Computed values

DFT (PBE) run on calcium titanium tin oxide (Ca₂TiSnO₆) [Pmm2, No. 25] (remark: doubtful) finished: CBM effective mass = 1.31 m0
DFT-LDA run on Ga₈Te₂Se₃S₃ [Cm, No. 8] finished: CBM effective mass = 0.14 m0
DFT (PBEsol) run on yttrium niobium oxide (YNbO₄) [P4/nbm, No. 125] finished: CBM effective mass = 3.48 m0
SCAN run on Ga4P3As [Cm] finished: CBM effective mass = 0.11 m0
r2SCAN+D3(BJ) run on AgNO₂ [Imm2, No. 44] finished: CBM effective mass = 1.64 m0
r2SCAN meta-GGA run on tantalum oxide (Ta₂O₅) [Pmmn, No. 59], -1.5% uniaxial strain along [010] finished: CBM effective mass = 0.50 m0
r2SCAN meta-GGA run on rhombohedral perovskite LaAlO₃ finished: CBM effective mass = 0.71 m0
r2SCAN meta-GGA run on Al₆PAs₂Sb₃ [P3m1, No. 156] finished: CBM effective mass = 0.37 m0